## otherwise H-saturated Si(001)(2×1), reaction Ga(CH3)3(g) → Ga(CH3)2* + CH3* (dissociative adsorption) at the two atoms of one dimer (bare Si and bare Si), 2.36 nm² cell
r²SCAN+rVV10 results
ΔZPE of reaction (separated reactants → product): 0.08 eV

## otherwise unpassivated Si(001)-(2×1), reaction BH2* → BH* + H* (decomposition of an adsorbed fragment; the group's H moves to a surface Si atom that is three or more bonds from its site, and its B atom bonds to a surface Ge atom that is bonded to its site) at the two atoms of one dimer (Ge-BH2 and Ge-H), 2.36 nm² cell
r²SCAN+rVV10 results
remark: a state with two lone dangling bonds may have a lower, spin-polarized form; the surface rearranged as it relaxed
zero-point energy correction to the reaction energy: -0.03 eV